First-principles data

crystal  space group  system  theory  density of states within about 0.2 eV of the Fermi level [states/eV per atom]
Sc2Ni6B  Fm-3m  +2.4% uniaxial strain along [110], other dimensions held  rMS-RPBEl  0.653